Calculated properties

At the r2SCAN+rVV10 level, the reaction MoO2Br* + H2 → MoHO2* + HBr on a-Ta2O5 (4.7 OH/nm²) bearing O-MoO2Br* from O-H* + MoO2Br2 → O-MoO2Br* + HBr (1.27 nm² cell) (remark: one patch of a glass that a learned potential made; the precursor's own reaction is doubtful; the slab has a lower form) shows a dTS(H–Br) of the bond formed in the reaction of 1.72 angstrom, a dTS(Mo–H) of the bond formed in the reaction of 1.85 angstrom, an interatomic H–H distance at the TS for a bond that breaks of 1.00 angstrom, a dTS(Mo–Br) of the bond cleaved in the reaction of 3.07 angstrom, a lower bound for the imaginary normal-mode frequency of the first-order saddle point of 280 cm⁻¹ and a ΔE_ZPE of the transition state with respect to the isolated reactants of 0.08 eV.